Formula & System & Method & Remark & ΔE of ligand uptake [eV] \\
\hline
ZnF2 (110) surface & reaction Zn* + F* + Htfac(g) → Zn(tfac)* + HF(g) (tfac = trifluoroacetylacetonate) at a top Zn atom (originally bonded to 5 F), 1.65 nm² supercell & ωB97M-V//r²SCAN+rVV10 & not checked against measurements & -0.45 \\
LaCl3 (10-10) surface & reaction LaI2* + Cl* + HI(g) → LaI3* + HCl(g) at a top La atom (originally bonded to 8 Cl), 1.96 nm² supercell & rev-vdW-DF2//r²SCAN+rVV10 & not checked against measurements; a state may be metastable & 0.18 \\